According to DFT (r2SCAN), LaOH (R-3m) (at the lattice parameters of AcOH) (remark: without LO-TO splitting) has a highest optical phonon frequency at Γ of 741 cm^-1. According to DFT (r2SCAN), SnGeSi4 (P3m1) (at 1 GPa) has a volume change of -1.225 %. According to hybrid DFT (HSE06), TiGeO4 (I-4m2) (-1.2% biaxial strain in the (110) plane) has a calculated smallest valence-to-conduction band gap at the same k-point of 4.317 eV, an energy relative to the unstrained structure of 2.842 meV per atom and a mean in-plane stress (negative in compression) of -3.500 GPa. At the DFT (r2SCAN) level, MoRh (P4/mmm) (remark: without LO-TO splitting) shows a highest optical phonon frequency at Γ of 191 cm^-1.